Computed values

We ran LDA on Al substituting for In (next to 8 In, 2 Sr and 2 Zr) in SrZrIn6 (P4/mmm) (16.7% Al) and found that its DOS near E_F (about ±0.4 eV) is 0.484 states/eV per atom.

We ran r²SCAN on As_S (next to 2 Mo and 1 Re) in MoReS₂Te₂ (Imm2, orthorhombic) (12.5% As) (remark: doubtful: the average over energy may be far from the value at the Fermi level itself, and can even change the other way) and found that its DOS near E_F (about ±0.4 eV) is 0.453 states/eV per atom.

We ran LDA on C54 TiSi₂ and found that its DOS near E_F (about ±0.4 eV) is 0.367 states/eV per atom.

We ran WC on HfZrTiN₃ (I4mm, tetragonal) and found that its DOS near E_F (about ±0.4 eV) is 0.356 states/eV per atom.

We ran optB88-vdW on S_N (site 4 of 4) in SbBN₂ (P3m1, trigonal) (1 in 16) (remark: doubtful) and found that its DOS near E_F (about ±0.4 eV) is 0.140 states/eV per atom.

We ran optB88-vdW on neutral Cu_Al in CuCoAl₂ (P4/mmm, tetragonal) (32-atom cell) and found that its DOS near E_F (about ±0.4 eV) is 0.441 states/eV per atom.

We ran r2SCAN+rVV10 on WAsI (Pm, monoclinic) and found that its DOS near E_F (about ±0.4 eV) is 0.445 states/eV per atom.

We ran r²SCAN on TiVSi₄ (Amm2, orthorhombic) and found that its DOS near E_F (about ±0.4 eV) is 0.434 states/eV per atom.